Calculated properties

## Ti₃Zr₃Ge₂As (P6̄2m)
vdW-DF3-opt2 results
density of states within about 0.2 eV of the Fermi level: 0.383 states/eV per atom